* Al2SeS2 (I41md): r²SCAN largest principal value of the r2SCAN BTE lattice thermal conductivity tensor at 300 K 5.52 W/(m K)